DFT results

Crystal, Symmetry, Case, Theory, Surface energy σ [J/m2]
(101)-oriented tetragonal HfTaSn surface, No. 139, "top layer half a plane of Ta, then Sn", DFT-r2SCAN, 2.19
(101)-oriented tetragonal YbMo2Al4 surface, No. 139, "top layer half a plane of Yb, then Mo", DFT-r2SCAN, 1.81
CrO2F2, P21/c, "(001) surface, ending in F over O", r2SCAN+rVV10, 0.17
La3Al11, Immm, "(123) surface, ending in 2 Al over Al", DFT-r2SCAN, 0.96
(311)-oriented monoclinic CaGe(PO4)2 surface, No. 15, "top layer O, then half a plane of O and O", DFT-r2SCAN, 0.72
Ba2Au3, Cmcm, "(001) surface, ending in Ba2Au3 over Ba2Au3", DFT-r2SCAN, 0.62
(001)-oriented tetragonal SrMgIn3 surface, No. 119, "top layer half a plane of Sr, then In", DFT-r2SCAN, 0.81
(103)-oriented tetragonal Sr6Bi3O2 surface, No. 139, "top layer Bi, then 2 Sr", r2SCAN+rVV10, 0.73
SnS, Cmcm, "(001) surface, ending in half a plane of SnS over SnS", r2SCAN+rVV10, 0.28
ZnGaON, Pmc21, "(010) surface, ending in O over Ga", DFT-r2SCAN, 1.30
Zr2Sb2S7, Imm2, "(010) surface, ending in S over Sb and 2 S", r2SCAN+rVV10, 0.27
(10-10)-oriented hexagonal YSc2Mg6 surface, No. 191, "top layer ScMg2, then YMg2", DFT-r2SCAN, 0.96
(100)-oriented monoclinic C2H3CuN4S surface, No. 14, "top layer H (out of CH), then C (out of CH) and 2 H", r2SCAN+rVV10, 0.17
(10-10)-oriented trigonal Zr6CN surface, No. 163, "top layer Zr4C, then Zr4N2", DFT-r2SCAN, 2.07
(100)-oriented tetragonal BiFeO4 surface, No. 109, "top layer O, then BiFeO2", DFT-r2SCAN, 0.58
rock-salt YBi, Fm-3m, "(110) surface, ending in YBi over YBi", r2SCAN+rVV10, 1.19